Simulation summary

At the r2SCAN level, an In atom (bonded to 5 O; to 6 O without the defect; 2.36 Å from the defect) at an O vacancy holding one H (charge +1; as H on metal; the missing O was bonded to 4 In; nearest metals In at 2.1 Å, In at 2.1 Å, In at 2.4 Å, In at 2.5 Å and In at 3.5 Å) in amorphous In2O3 (remark: such values missed their lab check, which had only other elements; a learned potential made the glass; the sign means little, as η is near 1) shows a C_Q (e²qQ/h) of ¹¹⁵In of 124 MHz and a quadrupolar asymmetry of 0.94.
At the r2SCAN level, an In atom (bonded to 5 O; 2.60 Å from the defect) at interstitial H (charge -1; as H on metal; nearest metals Zn at 1.7 Å, In at 1.8 Å, In at 2.6 Å, In at 3.3 Å and Ga at 3.7 Å) in amorphous In-Ga-Zn oxide (In:Ga:Zn = 3:2:1) (remark: such values missed their lab check, which had only other elements; a learned potential made the glass; usually not the lowest form at this charge) shows a C_Q (e²qQ/h) of ¹¹⁵In of 278 MHz and a quadrupolar asymmetry of 0.44.
According to HSE06 on r2SCAN geometries, an In atom (with a share of the trapped electrons; neighbours O at 2.11, 2.13, 2.24 and 2.34 Å; nearest metal Ga at 2.64 Å; 2.55 Å from the defect) at interstitial H (charge -1; as a hydroxyl; nearest metals In at 2.5 Å, Ga at 2.6 Å, In at 2.6 Å, In at 2.7 Å and In at 3.3 Å) in amorphous In-Ga mixed oxide with a molar In-to-Ga ratio of 2:1 (remark: such values missed their lab check, which had only other elements; a learned potential made the glass; metals trap two of the electrons, and in HSE06 such forms are almost never as stable as charge +1) has a C_Q (e²qQ/h) of ¹¹⁵In of -255 MHz and a quadrupolar asymmetry of 0.37.
According to LAK on r2SCAN geometries, an In atom (bonded to 5 O; 2.36 Å from the defect) at an O vacancy holding two H (charge +2; as one H on metal and a hydroxyl; the missing O was bonded to 3 In and 1 Zn; nearest metals In at 2.1 Å, In at 2.2 Å, Zn at 2.7 Å, In at 2.7 Å and Zn at 2.9 Å) in a-InGaZnO (In:Ga:Zn = 3:1:1) (remark: such values missed their lab check, which had only other elements; a learned potential made the glass) has a C_Q (e²qQ/h) of ¹¹⁵In of -273 MHz.
According to r2SCAN, an In atom (bonded to 6 O; 3.81 Å from the defect) at an O vacancy holding one H (charge +1; as H on metal; the missing O was bonded to 2 In and 2 Zn; nearest metals Zn at 1.9 Å, In at 2.2 Å, In at 2.3 Å, Zn at 2.7 Å and In at 3.8 Å) in amorphous In-Zn mixed oxide with a molar In-to-Zn ratio of 5:1 (remark: such values missed their lab check, which had only other elements; a learned potential made the glass; the sign means little, as η is near 1) has a C_Q (e²qQ/h) of ¹¹⁵In of -183 MHz and a quadrupolar asymmetry of 0.97.
According to r2SCAN, an In atom (bonded to 5 O; 2.94 Å from the defect) at interstitial H (charge -1; as H on metal; nearest metals Zn at 1.6 Å, Zn at 1.8 Å, Zn at 2.9 Å, In at 2.9 Å and In at 3.1 Å) in amorphous In-Zn mixed oxide with a molar In-to-Zn ratio of 2:1 (remark: such values missed their lab check, which had only other elements; a learned potential made the glass; usually not the lowest form at this charge) has a C_Q (e²qQ/h) of ¹¹⁵In of 135 MHz and a quadrupolar asymmetry of 0.77.
At the HSE06 on r2SCAN geometries level, an In atom (bonded to 4 O; to 6 O without the defect; 2.81 Å from the defect) at interstitial H (charge -1; as H on metal; nearest metals Zn at 1.7 Å, In at 2.0 Å, Zn at 2.7 Å, In at 2.8 Å and Zn at 2.9 Å) in amorphous In-Zn mixed oxide with a molar In-to-Zn ratio of 1:2 (remark: such values missed their lab check, which had only other elements; a learned potential made the glass; usually not the lowest form at this charge; includes a lasting rearrangement of the glass) shows a C_Q (e²qQ/h) of ¹¹⁵In of -447 MHz.
At the r2SCAN level, an In atom (bonded to 6 O; 2.78 Å from the defect) at interstitial H (charge +1; as a hydroxyl; nearest metals In at 2.6 Å, Zn at 2.7 Å, In at 2.8 Å, In at 2.8 Å and Ga at 2.9 Å) in amorphous In-Ga-Zn oxide (In:Ga:Zn = 5:1:6) (remark: such values missed their lab check, which had only other elements; a learned potential made the glass; the sign means little, as η is near 1) shows a C_Q (e²qQ/h) of ¹¹⁵In of 213 MHz and a quadrupolar asymmetry of 0.94.